Calculated properties

Q: What does r2SCAN give for the 18 O atoms (those within 4 Å of the defect) at an O vacancy holding two H (charge 0; as two H on metals; the missing O was bonded to 1 In and 2 Zn; nearest metals Zn at 2.0 Å, In at 2.0 Å, Zn at 2.3 Å, In at 3.2 Å and Ga at 3.5 Å) in amorphous In-Ga-Zn oxide (In:Ga:Zn = 3:1:2) (remark: not checked against measurements; a learned potential made the glass)?
A: The mean O 1s binding energy shift in the initial-state approximation, relative to the same atoms without the defect is 0.01 eV.

Task: estimate the r2SCAN result for the 11 O atoms (those within 4 Å of the defect) at interstitial H (charge -1; as H on metal; nearest metals Zn at 1.6 Å, Zn at 1.9 Å, In at 2.0 Å, Zn at 2.2 Å and In at 3.4 Å) in a-In–Ga–Zn–O with cation ratio In:Ga:Zn = 5:1:6 (remark: not checked against measurements; a learned potential made the glass; usually not the lowest form at this charge; without the cell's charged background, about 0.2 eV higher per unit of positive charge).
Answer: mean O 1s binding energy shift in the initial-state approximation, relative to the same atoms without the defect -0.03 eV

Task: estimate the r2SCAN result for the 11 O atoms (those within 4 Å of the defect) at an O vacancy holding one H (charge -1; as H on metal; the missing O was bonded to 2 Ga and 2 Zn; nearest metals Ga at 1.7 Å, Zn at 2.1 Å, Ga at 2.3 Å, Zn at 2.4 Å and Zn at 2.8 Å) in amorphous oxide of Ga and Zn in the atomic ratio 1:1 (remark: not checked against measurements; a learned potential made the glass; it may ionize in a larger cell; metals trap two of the electrons; without the cell's charged background, about 0.2 eV higher per unit of positive charge).
Answer: mean O 1s binding energy shift in the initial-state approximation, relative to the same atoms without the defect -0.09 eV

Q: What does r2SCAN give for the 90 O atoms in a-In–Ga–Zn–O with cation ratio In:Ga:Zn = 2:1:3 (defect-free, melt-quenched sample 5) (remark: not checked against measurements; a learned potential made the glass)?
A: The initial-state ΔBE(O 1s), avg. of the 3 atoms bonded to 4 Zn vs. avg. of all O is -0.16 eV.

Task: estimate the r2SCAN result for the 12 O atoms (those within 4 Å of the defect) at an O vacancy holding one H (charge -1; as H on metal; the missing O was bonded to 2 In, 1 Ga and 1 Zn; nearest metals Ga at 2.1 Å, In at 2.2 Å, Zn at 2.2 Å, In at 2.4 Å and Zn at 3.2 Å) in a-In–Ga–Zn–O with cation ratio In:Ga:Zn = 1:3:2 (remark: not checked against measurements; a learned potential made the glass; it may ionize in a larger cell; metals trap two of the electrons, and in HSE06 such forms are almost never as stable as charge +1; without the cell's charged background, about 0.2 eV higher per unit of positive charge).
Answer: mean O 1s binding energy shift in the initial-state approximation, relative to the same atoms without the defect -0.15 eV

Q: What does r2SCAN give for the 14 O atoms (those within 4 Å of the defect) at an O vacancy holding one H (charge -1; as H on metal; the missing O was bonded to 1 In and 2 Ga; nearest metals Ga at 1.7 Å, Ga at 1.9 Å, In at 2.2 Å, In at 3.2 Å and Ga at 3.5 Å) in amorphous oxide of In and Ga in the atomic ratio 1:2 (remark: not checked against measurements; a learned potential made the glass; the structure isn't a minimum in HSE06; metals trap two of the electrons, and in HSE06 such forms are almost never as stable as charge +1; without the cell's charged background, about 0.2 eV higher per unit of positive charge)?
A: The mean O 1s binding energy shift in the initial-state approximation, relative to the same atoms without the defect is -0.03 eV.

Task: estimate the r2SCAN result for the 9 O atoms (those within 4 Å of the defect) at interstitial H (charge -1; as H on metal; nearest metals In at 1.8 Å, In at 2.1 Å, Zn at 2.2 Å, Zn at 2.4 Å and Zn at 3.2 Å) in a-In–Ga–Zn–O with cation ratio In:Ga:Zn = 1:1:4 (remark: not checked against measurements; a learned potential made the glass; usually not the lowest form at this charge; without the cell's charged background, about 0.2 eV higher per unit of positive charge).
Answer: mean O 1s binding energy shift in the initial-state approximation, relative to the same atoms without the defect -0.25 eV

Q: What does r2SCAN give for the 11 non-hydroxyl O atoms (those within 4 Å of the defect) at interstitial H (charge +1; as a hydroxyl; nearest metals Ga at 2.2 Å, Zn at 2.4 Å, Zn at 2.4 Å, Zn at 2.5 Å and In at 2.7 Å) in a-InGaZnO4 obtained at a quenching rate of 3 K ps⁻¹ (remark: not checked against measurements; a learned potential made the glass; without the cell's charged background, about 0.2 eV higher per unit of positive charge)?
A: The mean O 1s binding energy shift in the initial-state approximation, relative to the same atoms without the defect is 0.21 eV.

Q: What does r2SCAN give for the 12 O atoms (those within 4 Å of the defect) at interstitial H (charge -1; as H on metal; nearest metals Ga at 1.6 Å, Ga at 2.3 Å, Ga at 2.6 Å, Ga at 3.0 Å and Ga at 3.2 Å) in amorphous oxide of Ga and Zn in the atomic ratio 5:1 (remark: not checked against measurements; a learned potential made the glass; usually not the lowest form at this charge; without the cell's charged background, about 0.2 eV higher per unit of positive charge)?
A: The mean O 1s binding energy shift in the initial-state approximation, relative to the same atoms without the defect is -0.16 eV.

Task: estimate the r2SCAN result for the 12 non-hydroxyl O atoms (those within 4 Å of the defect) at interstitial H (charge +1; as a hydroxyl; nearest metals Zn at 2.3 Å, In at 2.6 Å, In at 2.7 Å, In at 2.8 Å and In at 3.0 Å) in amorphous oxide of In and Zn in the atomic ratio 2:1 (remark: not checked against measurements; a learned potential made the glass; without the cell's charged background, about 0.2 eV higher per unit of positive charge).
Answer: mean O 1s binding energy shift in the initial-state approximation, relative to the same atoms without the defect 0.16 eV

Task: estimate the r2SCAN result for the 11 O atoms (those within 4 Å of the defect) at an O vacancy (charge +2; the missing O was bonded to 2 In and 1 Zn; nearest metals In at 2.3 Å, Zn at 2.6 Å, Zn at 2.8 Å, In at 2.9 Å and Zn at 3.2 Å) in a-In–Ga–Zn–O with cation ratio In:Ga:Zn = 2:1:2 (remark: not checked against measurements; a learned potential made the glass; without the cell's charged background, about 0.2 eV higher per unit of positive charge).
Answer: mean O 1s binding energy shift in the initial-state approximation, relative to the same atoms without the defect 0.18 eV

Q: What does r2SCAN give for the 14 non-hydroxyl O atoms (those within 4 Å of the defect) at interstitial H (charge +1; as a hydroxyl; nearest metals Ga at 2.3 Å, Zn at 2.4 Å, Ga at 2.5 Å, Ga at 2.5 Å and Zn at 2.6 Å) in amorphous Ga-Zn oxide (Ga:Zn = 2:1) (remark: not checked against measurements; a learned potential made the glass; without the cell's charged background, about 0.2 eV higher per unit of positive charge)?
A: The mean O 1s binding energy shift in the initial-state approximation, relative to the same atoms without the defect is 0.17 eV.